Simulation summary

gaseous SiHEt2, name: diethylhydridosilicon
functional: binary-encounter-Bethe (BEB) theory on G0W0 levels//ωB97X-D3(BJ)
remark: not checked against measurements
total electron-impact ionization cross section at 8 eV: 0.0364 Å²
total electron-impact ionization cross section at 10 eV: 0.387 Å²
total electron-impact ionization cross section at 12 eV: 0.962 Å²
total electron-impact ionization cross section at 15 eV: 2.71 Å²
total electron-impact ionization cross section at 20 eV: 6.61 Å²
total electron-impact ionization cross section at 30 eV: 12.0 Å²

CuAu-I AlAs<sub>2</sub>Ga, Ge<sub>Ga</sub>, alloy with an ordered atomic arrangement
functional: DD-RSH-CAM
remark: not converged with the cell's size; a lower state may be missing; a charge may not be stable; this method missed its lab check
transition level below conduction band (0/-1): 0.10 eV

CH<sub>2</sub>C(CH)NH on θ-CuAl<sub>2</sub>(101), Al/Cu termination
functional: r2SCAN+rVV10//rev-vdW-DF2
remark: the same calculation in rev-vdW-DF2 missed its lab check; a pose that displaces a surface atom is lower
formation energy (against CH4(g), NH3(g) and H2(g)): 3.67 eV

bare (0001) face of Ru, one impact of a neutral 50 eV Ar atom, θ<sub>i</sub> = 0°, aim point 0.1 Å off the centre of the largest gap between the top atoms, impact parameters 1.46 Å and 1.58 Å to two Ru atoms at the top, T = 0 K
functional: r2SCAN molecular dynamics
remark: one trajectory, not a mean
kinetic energy of the reflected Ar: 5.07 eV
share of its energy that the reflected Ar keeps: 10.1 %
exit angle of the reflected Ar (from the normal): 2 degrees
scattering angle of the reflected Ar (from its incident direction): 178 degrees

aqueous [Au(NO3)(OH)]⁻, linear, singlet, ligand bound by 1 O; ligand, in any protonation state: nitrate
functional: ωB97M-V/SMD//B3LYP-D4 with no outer waters
intrinsic atomic orbital charge on Au: 0.49 e
intrinsic atomic orbital charge on the NO3 ligand: -0.81 e
intrinsic atomic orbital charge on the hydroxide ligand: -0.68 e
intrinsic atomic orbital charge on the most positive H: 0.382 e

rhombohedral LaAlO3 (space group R-3c), interstitial Ta
functional: HSE06
remark: this charge state isn't settled
distance from the Ta atom to its nearest neighbour, O (charge +2): 1.93 Å
distance from the Ta atom to its nearest neighbour, O (charge +1): 2.03 Å
distance from the Ta atom to its nearest neighbour, O (charge 0): 2.03 Å
distance from the Ta atom to its nearest neighbour, O (charge -1): 2.11 Å

glassy In<sub>2</sub>O<sub>3</sub>, O atom (of a hydroxyl; neighbours In at 2.11 Å (which has 5 O), In at 2.25 Å (4 O), In at 2.46 Å (5 O); H at 1.027 Å; 1.03 Å from the defect) at interstitial H (charge -1; as a hydroxyl; nearest metals In at 2.5 Å, In at 2.7 Å, In at 2.8 Å, In at 2.9 Å and In at 2.9 Å)
functional: LAK ΔSCF on r2SCAN geometries
remark: a learned potential made the glass; it may ionize in a larger cell; metals trap two of the electrons, and in HSE06 such forms are almost never as stable as charge +1; includes a lasting rearrangement of the glass; without the cell's charged background, about 0.2 eV higher per unit of positive charge
core-level O 1s binding-energy shift (relative to its element's mean in the defect-free film): 0.69 eV

reaction Rh(hfac)(CO)2(g) + 5/4 HCHO(g) → Rh(s) + 2 CF3CHO(g) + 1/2 C2H2(g) + 13/4 CO(g) + 1/4 H2(g), hfac: hexafluoroacetylacetonate
functional: ωB97M(2) with measured sublimation enthalpies
remark: the same calculation in ωB97M-V missed its lab check
reaction enthalpy at 298 K: 2.44 eV